Simulation summary

Crystal  Symmetry  System  Functional  Remark  Result
SnGeSi<sub>2</sub>O<sub>8</sub>  No. 38  -  WC  -  hole effective mass (harmonic mean over directions) 1.466 m0
InAlSb<sub>2</sub>  No. 160  -  DFT (PBEsol)  -  E − E(Cm) -94.10 meV atom⁻¹
SrY<sub>2</sub>SnO<sub>6</sub>  No. 155  -  DFT (PBE)  -  formation energy from the elements -2.66 eV/atom
HfNbCN  No. 10  -  DFT (PBE)  doubtful: it includes the strain energy of another functional's geometry  relative energy vs. R3m ordering 4.971 meV atom⁻¹
Ga<sub>2</sub>Al<sub>2</sub>NSb<sub>3</sub>  No. 115  -  MACE-MPA-0 (machine-learned potential)  doubtful: it relaxed to a cell whose proportions differ from the given one's by over 8%  K<sub>0</sub> 56 GPa
HfZrNb2O8  C222  -  DFT (PBEsol)  doubtful  average DOS within approximately ±0.4 eV of the Fermi level 0.504 states/eV per atom
SrFe2ZrO6  P4/mmm  at 12 GPa  DFT (PBEsol)  -  calculated E<sub>gap</sub> 0.00 eV
Au<sub>2</sub>CuInBi  No. 156  -  DFT (PBE)  -  average DOS within approximately ±0.2 eV of the Fermi level 0.383 states/eV per atom
BiRu<sub>2</sub>AsO<sub>6</sub>  No. 146  at 12 GPa  DFT (PBEsol)  -  mean atomic volume 10.7 Å³ per atom
MoGeSi  No. 107  +1% biaxial strain in the (001) plane  DFT (PBEsol)  -  ε<sub>⊥</sub> (normal to the (001) plane) -0.411 %
LiOH (lithium hydroxide)  No. 129  -  r2SCAN+D3(BJ)  -  static relative permittivity 6.4
Pt4Pd  C2/m  -0.5% biaxial strain in the (001) plane  DFT (PBEsol)  -  average DOS within approximately ±0.2 eV of the Fermi level 1.812 states/eV per atom; strain energy per atom 0.565 meV atom⁻¹; average in-plane stress (σ<sub>xx</sub> + σ<sub>yy</sub>)/2 (tensile > 0) -1.402 GPa